{"compound": "α-AlF3(01-12) at its fivefold site", "system": "ligand transfer F* + BBr3 → Br* + BFBr2, which hands Br to a top Al atom (originally bonded to 5 F), 1.92 nm² cell", "method": "rev-vdW-DF2//r2SCAN+rVV10", "remark": "not checked against measurements", "adsorption energy before reaction (negative if bound) [eV]": -0.84, "reaction energy (from the separated reactants to the adsorbed products, before desorption) [eV]": -1.03}